Computed values

At the r²SCAN level, Au at the Σ13 (510)[001] symmetric tilt grain boundary in bcc Mo (most stable site, one solute atom per 0.76 nm²) shows a shortest Au-Mo distance from the solute of 2.91 Å, a Bader charge of the Au solute of -0.97 e and a Voronoi volume of the Au solute of 19.5 Å³.